First-principles data

## NiPtAsI [P3m1]
WC results
theoretical band-gap energy: 0.0 eV